r2SCAN predicts that Hf2V2CN2 (Imm2, orthorhombic) (on the lattice of Hf2Nb2CN2) has an average nearest-neighbor distance of 2.114 Å and an average distance from the V site to its first coordination shell of 2.203 Å. r2SCAN predicts that BaSrF2 (R-3m) (+3% biaxial strain in the (0001) plane, other dimensions held) has an average nearest-neighbor distance of 2.528 Å, a minimum distance from Ba to its nearest neighbors of 2.785 Å and a maximum distance from Ba to its first-shell neighbors of 2.785 Å.